LAK run on Ti6SiAs in No. 200 finished: volume = 16.2 Å3/atom
r2SCAN meta-GGA run on Sn2F3I in No. 63 finished: computed band gap = 2.81 eV